Q: What does PBEsol on HSE06 geometries give for interstitial C in wurtzite AlN [P63mc] (charge +1, spin 1/2, about Cs symmetry, nucleus: Al with 3 N at 1.85 to 1.86 Å and 1 C at 1.95 Å, 2.72 Å from the atom with the most spin, mean of 2 alike) (remark: the isotropic part lacks core polarization)?
A: The isotropic component of the aluminum-27 hyperfine interaction is 134 MHz and the ²⁷Al dipolar hyperfine coupling b (A∥ = a_iso + 2b) is 14.6 MHz.

Task: estimate the r2SCAN on HSE06 geometries result for the silicon-vacancy pair (SiAl–VAl) in α-Al2O3 [R-3c, no. 167] (charge -1, spin 1/2, about C1 symmetry, nucleus: Al with 6 O at 1.86 to 1.94 Å, 1.89 Å from the atom with the most spin) (remark: the isotropic part lacks core polarization).
Answer: isotropic component of the aluminum-27 hyperfine interaction -18.8 MHz and ²⁷Al dipolar hyperfine coupling b (A∥ = a_iso + 2b) 0.87 MHz